Within r2SCAN+rVV10, Hf0.5Zr0.5O2 + 12.5 at.% Ti (cation basis), orthorhombic Pbca, antipolar (polar-phase (001) in-plane lattice, ε∥ = 0%, this phase in its lowest-energy epitaxial orientation, single quasirandom Hf14Zr14Ti4O64 supercell) is found to have an effective coordination number of titanium of 6.5, an average length of bonds to Ti of 2.042 Å, an effective coordination number of hafnium of 6.9, an average length of bonds to Hf of 2.130 Å, an effective coordination number of zirconium of 6.8 and an average length of bonds to Zr of 2.142 Å.